Within r²SCAN, Sn4Zn2S3Se3 (space group P3m1) (on the lattice of Hg4Zn2S3Se3) (remark: without LO-TO splitting) is found to have a highest zone-center phonon frequency of 328 cm⁻¹. Within GGA-PBEsol, Ni8Ga (space group I4/mmm, No. 139) is found to have a transverse speed of sound in a polycrystal of 3.187 km/s and an elastic Debye temperature of 482.8 K. Within PET-OMat-S (machine-learned potential), NbCo3Si4 (space group R3, No. 146) is found to have a bulk modulus of 164 GPa. WTi4 (space group C2/m, No. 12) was studied in HSE, where its elastic Debye temperature equals 370.2 K. Within MEAM (force field), NiCu2 (space group I4/mmm) (-2.4% uniaxial strain along [110]) is found to have a volume of 11.4 Å³ per atom. Within HISS, Ag2Al (space group P-62m, No. 189) is found to have a calculated band gap of 0.00 eV. RbTlCuAuI4 (space group C2, No. 5) (-1% uniaxial strain along [100]) was studied in HSE12s, where its energy relative to the unstrained cell equals 0.169 meV/atom and its uniaxial stress, positive in tension equals -0.134 GPa. SrRh2SiAs (space group I4mm, No. 107) was studied in GGA-PBEsol, where its density of states within about 0.2 eV of the Fermi level equals 0.540 states/eV per atom, its shear modulus (Hill average) equals 62.05 GPa, its Young's modulus (Hill average) equals 153.3 GPa, its elastic constant C11 equals 195.3 GPa, its elastic constant C12 equals 71.47 GPa and its elastic constant C13 equals 66.98 GPa.